Simulation summary

With r²SCAN+rVV10, we obtain for orthorhombic Li2GeSe3 [Cmc21] a rigidity modulus of 13 GPa and an elastic modulus (E) of 35 GPa.
Calculations on NaCuIn2Te4 [I-4] with r2SCAN meta-GGA yield a ΔE_f of -0.52 eV/atom.